{"compound": "Sr2Pt3ZnGe4", "space_group": "C222", "system": "Sn substituting for Ge (site 3 of 3), 1 in 12", "method": "PBEsol", "DOS near EF (about ±0.4 eV) [states/eV per atom]": 0.414}
{"compound": "Sc3O", "space_group": "R-3c", "method": "r2SCAN", "DOS near EF (about ±0.4 eV) [states/eV per atom]": 1.022}
{"compound": "Bi2Ag2Ba", "space_group": "P-1", "system": "lead substitutional on silver (6-fold site), 1 out of 12", "method": "HSE06", "DOS near EF (about ±0.4 eV) [states/eV per atom]": 0.263}
{"compound": "TiNbCSn", "space_group": "P-3m1", "system": "neutral titanium-on-niobium antisite, 32-atom simulation cell", "method": "r²SCAN+SOC", "DOS near EF (about ±0.4 eV) [states/eV per atom]": 0.484}
{"compound": "Ni2Rh3Ir2", "space_group": "P-1", "method": "HISS", "DOS near EF (about ±0.4 eV) [states/eV per atom]": 0.809}
{"compound": "Zr4N", "space_group": "Pm-3m", "system": "oxygen substitutional on nitrogen, 1 out of 8", "method": "LDA", "DOS near EF (about ±0.4 eV) [states/eV per atom]": 0.874}
{"compound": "NiPt2Co6", "space_group": "C2/m", "method": "PBEsol", "DOS near EF (about ±0.4 eV) [states/eV per atom]": 1.129, "spin polarisation near the Fermi level [%]": -54.47, "maximum local spin moment [μB]": 1.710}
{"compound": "CaMoO3", "space_group": "Pnma", "system": "Sb substituting for Ca, 25% Sb", "method": "HSE06", "DOS near EF (about ±0.4 eV) [states/eV per atom]": 0.220}
{"compound": "Ni3CuPd4Mn", "space_group": "Fmm2", "method": "HSE06", "DOS near EF (about ±0.4 eV) [states/eV per atom]": 0.271, "spin polarisation near the Fermi level [%]": -23.18, "maximum local spin moment [μB]": 4.156}
{"compound": "CuAgS6", "space_group": "P-1", "system": "neutral vacancy on the sulfur sublattice (next to 2 Cu and 1 S), 32-atom simulation cell", "method": "LDA", "DOS near EF (about ±0.4 eV) [states/eV per atom]": 0.322}
{"compound": "Ru7B3", "space_group": "P6_3mc", "system": "oxygen substitutional on boron, 1 out of 12", "method": "HSE06", "DOS near EF (about ±0.4 eV) [states/eV per atom]": 0.601}
{"compound": "Zr5Te4", "space_group": "I4/m", "method": "r²SCAN+D3(BJ)-ATM+SOC", "DOS near EF (about ±0.4 eV) [states/eV per atom]": 0.632}